* sphalerite ZnSe, germanium replacing selenium: DD-RSH-CAM nearest-neighbour Ge–Zn distance, charge state +2 2.45 Å, Ge displacement from the ideal lattice site, charge state +2 1.54 Å, nearest-neighbour Ge–Zn distance, charge state 0 2.42 Å, Ge displacement from the ideal lattice site, charge state 0 0.10 Å, nearest-neighbour Ge–Zn distance, charge state -1 2.36 Å, Ge displacement from the ideal lattice site, charge state -1 0.12 Å
* ZnTe (F-43m), Ge on Te's site: r2SCAN+rVV10 nearest-neighbour Ge–Zn distance, charge state +1 2.40 Å, Ge displacement from the ideal lattice site, charge state +1 0.46 Å, nearest-neighbour Ge–Zn distance, charge state -1 2.37 Å, Ge displacement from the ideal lattice site, charge state -1 0.09 Å